* BaSnHf2O6 in Pmm2: DFT (PBEsol) ΔEf -3.06 eV/atom
* Al₂As₆B₃Ga in P3m1, trigonal: DFT (LDA) ΔEf 0.00 eV/atom
* Al₂AsGaSb₂ in P3m1, trigonal: PBE+D4 ΔEf -0.15 eV/atom
* xenotime-type AsO₄Sc: MACE-MPA-0 (machine-learned potential) ΔEf -2.40 eV/atom
* VSiC2 in P63mc: PET-OMAD-S (machine-learned potential) ΔEf 0.08 eV/atom
* O₈Si₂SnTi in Pmmm, orthorhombic: DFT (PBE) ΔEf -2.22 eV/atom
* PbGeSiN4 in I212121: RPBE (remark: doubtful: it includes the strain energy of another functional's geometry) ΔEf 0.31 eV/atom
* CGe₂NbSi₂ in P3m1, trigonal: PET-MAD-S 1.6 (machine-learned potential) ΔEf 0.30 eV/atom